Calculated properties

amorphous SiO$_{2}$ with 4.1 OH/nm², band of the C-C stretch of CH3 bonded to C (mixed with the rock of CH3 bonded to C; the higher in wavenumber of 2 such; 2 modes per cell) at the reacting site after the step O-H* + SiMe3(NEt2) → O-SiMe2(NEt2)* + CH4, 1.5 nm² per periodic cell; rev-vdW-DF2 (remark: one small patch, and a learned potential made the glass; the product may have lower forms); avg. bond length (stretching bonds): 1.529 Å